Computed values

At the MACE-MPA-0 (machine-learned potential) level, Zr2TiNbSi4 (Pm) (remark: without LO-TO splitting) shows a highest optical phonon frequency at Γ of 388 cm⁻¹.
According to r²SCAN, tetragonal LiKSO4 (No. 82) has a computed VBM–CBM gap of 6.0 eV.
At the OFR2 level, C6H9N3S2 (P21) (-3% biaxial strain in the (001) plane) (remark: doubtful) shows a directional harmonic mean hole mass ⟨1/mh*⟩⁻¹ of 4.265 m₀.
At the LDA level, Sr2HfMoO6 (Fm-3m) (on the lattice of Ba2HfMoO6) shows a magnetization M of 0.0 μB per atom.